First-principles data

crystal  space group  system  theory  result
Ca2CrO6Sb  C2/m  parallel spins  PBEsol  volume 11 Å³/atom
RbPbCl3  R-3  -0.8% biaxial strain in the (11-20) plane  r2SCAN  energy relative to the unstrained cell 0.275 meV/atom; mean in-plane stress, positive in tension -0.104 GPa
AsCoPd  P4/nmm  at the lattice parameters of CoCuAs  r2SCAN  density of states within about 0.2 eV of the Fermi level 0.308 states/eV per atom
Cd2In3TaZn  C2/m  at the lattice parameters of VZnCd2In3  HSE06  density of states within about 0.2 eV of the Fermi level 0.214 states/eV per atom
Pt3RhCo6  P3m1  -  MACE-MPA-0 (machine-learned potential)  lowest optical phonon at the zone centre (negative if imaginary) 32.69 cm⁻¹
As2OSTa2  P-1  -  HSE06  calculated band gap 0.0 eV
HgSeSnTe  P6_3mc  -  r2SCAN+rVV10  median energy of the optical transitions 3.138 eV
GeSb2S4  I-4m2  -  AM05  formation energy -0.1 eV/atom